Formula	Space group	System	Method	Remark	Result
FeCoTe2(1 0 0) surface	Imm2	thickness t = 7.9 Å	DFT (PBEsol)	-	magnetic moment 0.42 μB per atom
PtCdPb	-	thin film exposing the (110) face, ~9 Å thick, outermost Cd replaced by Li	revPBE	doubtful	density of states within about 0.2 eV of the Fermi level 0.510 states/eV per atom
V2WTi	Fm-3m	(110) surface, 4.3 Å film	WC	doubtful: it includes the strain energy of another functional's geometry	surface energy 2.56 J/m²
K2AgBiSb2	P-4m2	Hf incorporated on the Bi sublattice, site fraction 1/4	DFT (PBEsol)	-	substitution energy -1.55 eV
Ti4GaAlC2	P-6m2	neutral interstitial N atom, 32-atom supercell	DFT (PBE)	-	density of states within about 0.4 eV of the Fermi level 0.438 states/eV per atom
Ti2NbVSi8	Pmm2	-	revTPSS	-	density of states within about 0.4 eV of the Fermi level 0.421 states/eV per atom
MgSn2PbO4	I4mm	-	PBE+D3(BJ)	-	mean electronic relative permittivity 6.272; long-wavelength refractive index (mean over directions) 2.505
Hf2S3Se	P3m1	Sb incorporated on the S sublattice (site 1 of 3), site fraction 1/12	PBE+D3(BJ)	doubtful	net spin moment of the cell 0.444 μB; largest spin moment on one atom 0.094 μB